Simulation summary

Mg2Ge2PSb2As in C2 by GGA-PBEsol → bulk modulus 50 GPa
RhNi3Pt in Cm by MACE-MPA-0 (machine-learned potential) → bulk modulus 218 GPa
Fe2PtCo6 in C2/m by MACE-MPA-0 (machine-learned potential) → bulk modulus 185 GPa
La8PtAu2 in C2/m by GGA-PBEsol → bulk modulus 46 GPa
Ca2ZnNSb in P21/m by r2SCAN meta-GGA → bulk modulus 56 GPa
YGeS in I4/mmm by GGA-PBEsol → bulk modulus 87 GPa
BaInSb in Pnma by PET-OMAD-S (machine-learned potential) → bulk modulus 32 GPa
CdHg3ZnTe5 in Imm2 by Stillinger-Weber (force field) → bulk modulus 44 GPa
MgAg2SiTe4 in I-42m by r2SCAN meta-GGA → bulk modulus 44 GPa
Ba3Al2SnO9 in P-3m1 by MACE-MPA-0 (machine-learned potential) → bulk modulus 130 GPa
ScAu8Ag2 in C2/m by GGA-PBEsol → bulk modulus 154 GPa
La4Pt2Pd2As3P in Imm2 by MACE-MPA-0 (machine-learned potential) → bulk modulus 96 GPa